DFT results

Task: estimate the DD-RSH-CAM result for interstitial Pt (Pt_i) in ordered Ga0.125Al0.875N (Cm, no. 8) (atomically ordered alloy).
Answer: minimum Pt–N interatomic distance in charge state +4 2.07 angstrom, minimum Pt–N interatomic distance in charge state +3 2.13 angstrom, minimum Pt–N interatomic distance in charge state +1 1.94 angstrom, minimum Pt–N interatomic distance in charge state 0 1.97 angstrom, minimum Pt–N interatomic distance in charge state -1 2.00 angstrom and minimum Pt–N interatomic distance in charge state -2 2.00 angstrom